Calculated properties

Within r2SCAN+U, FeBi$_2$O$_6$ (space group No. 150) (remark: the magnetic order is undecided) is found to have a largest local moment of 3.98 μ_B, a saturation magnetization of 0.00 T, an absolute value of the spin polarization at E$_F$ of 10 % and an E(lowest non-FM order) − E(FM) of -13 meV per magnetic atom.
Al$_2$ZnGeN$_4$ (space group No. 31) was studied in DFT (r2SCAN), where its density equals 4.73 g/cm^3, its decomposition energy ΔE$_d$ (compound minus competing phases) equals -3 meV/atom and its cohesive energy per atom equals 4.95 eV atom⁻¹.
Within r2SCAN+U, Cu$_3$Ra$_2$O$_5$ (space group No. 65) is found to have a frequency of the highest optical mode at q = 0 neglecting LO–TO splitting of 577 cm-1, a relative contribution of the strongest band to the total infrared intensity of 24 %, a maximum IR mode intensity of 1461 km/mol per formula unit and a summed intensity of all IR-active modes per unit volume of 37.99 km/mol per Å³.
Within Boltzmann equation in PET-OMat, on a structure that the potential relaxed and DFT didn't, NdBa$_2$SbO$_6$ (space group No. 148) (temperature: 300) is found to have a relative weight of the Wigner coherence term in κ$_{lat}$ at 300 K (BTE with an ML interatomic potential) of 21.99 %, a 4-phonon scattering normalised by total scattering for heat-transporting modes at 300 K (phonon Boltzmann equation, MLFF) of 21.5 %, a phonon mean free path at 50% cumulative lattice thermal conductivity at 300 K (BTE, machine-learning potential) of 2.3 nm, a BTE-calculated a-axis lattice thermal conductivity κ$_L$ at T = 300 K using a machine learning potential (MLP) of 1.52 W/mK, a κ$_{ph}$,b (300 K, MLIP + BTE) of 1.52 W/mK and a lattice thermal conductivity κ$_L$ in the c direction at 300 K from the phonon BTE with a machine learning interatomic potential of 1.65 W/mK.
In$_3$Rh$_2$Ti$_3$ (space group No. 189) was studied in DFT (r2SCAN), where its K$_0$ equals 136 GPa.
Within r2SCAN+rVV10, Al$_2$Cu$_2$Te$_3$Se (space group No. 5) is found to have a rigidity modulus of 28 GPa and an E of 73 GPa.
Within DFT (r2SCAN), the (100) face of TlCd$_3$Sr$_4$ (space group No. 139) is found to have a γ$_{surf}$ of 0.6 J/m².
Sc6Ni2Pd (space group Immm) was studied in DFT (r2SCAN), where its width of the photon-energy range with indefinite permittivity equals 0.00 eV, its C* value in CIELAB colour space equals 5, its CIELAB lightness equals 78, its color coordinate a* equals 1, its b* equals 4 and its minimum plasma frequency over polarization directions equals 1.61 eV.